monoclinic HfO2 (P21/c), Nb on Hf's site next to interstitial N, charge +2, C1 symmetry, local vibrational mode: the only one / RPBE at r2SCAN's lattice (remark: its lab check passed, but had no case like this) / mode frequency (harmonic) 875 cm-1
beta-silicon nitride (P6_3/m), Ge_Si-Si_N, charge +3, Cs symmetry, local vibrational mode: the 2nd highest of 4, mostly of atoms other than the defect's Si, in a phonon gap / PBEsol at r2SCAN's lattice (remark: its lab check passed, but had no case like this) / mode frequency (harmonic) 795 cm-1
gaseous AlHF, name: fluorohydridoaluminium / ωB97X-D3(BJ) / harmonic frequency 1 of 3 (lowest to highest) 586 cm-1 / harmonic frequency 2 of 3 (lowest to highest) 812 cm-1 / harmonic frequency 3 of 3 (lowest to highest) 1822 cm-1
alpha-quartz SiO2 (P3221), Al on Si's site next to B on Si's site, charge -1, C1 symmetry, local vibrational mode: the only one, in a phonon gap / PBEsol at r2SCAN's lattice (remark: its lab check passed, but had no case like this; may lie within the host's longitudinal optical band) / mode frequency (harmonic) 854 cm-1
zinc-blende ZnS(110), with one H2S for each top Zn, a third of them split into SH and H, band of the S-H stretch of SH2 bonded to Zn (mixed with the S-H stretch of SH bonded to Zn; the highest in wavenumber of 6 such; one mode per cell), 1.2 nm² cell / r2SCAN+rVV10 / harmonic normal-mode frequency 2644 cm-1 / anharmonic frequency (Morse estimate) 2539 cm-1 / harmonic frequency ω of the deuterated analog (D for H) 1898 cm-1
bare Si(100), with buckled dimers (p(2×2)), band of the antisymmetric deformation of CH3 bonded to N (4 modes per cell) at the reacting site after the step SiMe3(NMe2) → SiMe3* + NMe2*, 1.2 nm² cell / r2SCAN+rVV10 (remark: the product may have lower forms) / intensity-weighted centroid of the harmonic frequencies 1472 cm-1 / harmonic frequency ω of the deuterated analog (D for H) 1060 cm-1
4H-silicon carbide, Mg_Si-O_i, 4H polytype, charge -2, C1 symmetry, local vibrational mode: the highest of 2 found about its light atoms, mainly a stretch of C-O / r2SCAN / mode frequency (harmonic) 1231 cm-1 / harmonic LVM frequency with the defect's ¹⁶O replaced by ¹⁸O 1198 cm-1 / harmonic vibrational frequency with carbon-13 substituted for carbon-12 at a neighbouring site 1.41 Å from the defect's oxygen atom 1211 cm-1
AlN(0001) with Al on-top site coverages θ(OH) = 0.75 and θ(H2O) = 0.25, band of the O-H stretch of hydrogen-bonded OH bonded to Al (one mode per cell), 1.0 nm² cell / r2SCAN+rVV10 (remark: the slab has an unscreened polarization field; noisy force constants) / harmonic normal-mode frequency 3669 cm-1 / harmonic frequency ω of the deuterated analog (D for H) 2670 cm-1
α-Al2O3 (R-3c), C on Al's site next to F on O's site, charge +2, C1 symmetry, local vibrational mode: the highest of 3 / HSE06 at r2SCAN's lattice (remark: its lab check passed, but had no case like this) / mode frequency (harmonic) 1452 cm-1
CuAu-I ordered InGaAs2, V_As-H_i, In and Ga in alternate (001) planes (the real alloy is mostly random), charge 0, Cs symmetry, local vibrational mode: the 3rd highest of 3, a bend or wag of H across its bond to Ga / HSE06 at r2SCAN's lattice (remark: the structure may be metastable in r2SCAN) / ω_harm (64-site cell, 1 k-point) 527 cm-1
clean Ru(0001) surface, band of the rock of CH3 bonded to C (2 modes per cell) at the reacting site before the step Et* + H* → C2H6 (earlier: C2H6 dissociates at a bond to H), 1.0 nm² cell / rev-vdW-DF2 (remark: such values missed their lab check in r2SCAN+rVV10) / intensity-weighted centroid of the harmonic frequencies 976 cm-1
beta-Ga2O3 (C2/m), C on O's site next to C on O's site, charge -2, at a 3-fold site of O, Ci but nearly C2h symmetry, local vibrational mode: the 3rd highest of 3, shared by the defect's C and C / RPBE at r2SCAN's lattice (remark: its lab check passed, but had no case like this; may lie within the host's longitudinal optical band) / mode frequency (harmonic) 814 cm-1
Ge(100)-(2×1) with 0.5 ML OH and 0.5 ML H (one of each on every dimer, OH all on one side of the row), band of the antisymmetric Hf-Cl stretch of Cl bonded to Hf (one mode per cell) at the reacting site after the step O-H* + HfCl4 → O-HfCl3* + HCl, 1.3 nm² cell / rev-vdW-DF2 (remark: the product may have lower forms) / harmonic normal-mode frequency 321 cm-1
gaseous SiI3⁺, singlet, cation of: triiodosilyl radical / ωB97X-D3(BJ) / harmonic frequency 1 of 6 (lowest to highest) 79 cm-1 / harmonic frequency 2 of 6 (lowest to highest) 80 cm-1 / harmonic frequency 3 of 6 (lowest to highest) 171 cm-1 / harmonic frequency 4 of 6 (lowest to highest) 201 cm-1 / harmonic frequency 5 of 6 (lowest to highest) 538 cm-1 / harmonic frequency 6 of 6 (lowest to highest) 538 cm-1
wurtzite gallium(III) nitride, Ca_Ga-H_i, charge 0, Cs symmetry, local vibrational mode: the 2nd highest of 4, a bend or wag of H across its bond to N / HSE06 at r2SCAN's lattice / mode frequency (harmonic) 1084 cm-1
gaseous AuF2, name: gold difluoride / ωB97X-D3(BJ) / harmonic frequency 1 of 4 (lowest to highest) 134 cm-1 / harmonic frequency 2 of 4 (lowest to highest) 137 cm-1 / harmonic frequency 3 of 4 (lowest to highest) 535 cm-1 / harmonic frequency 4 of 4 (lowest to highest) 676 cm-1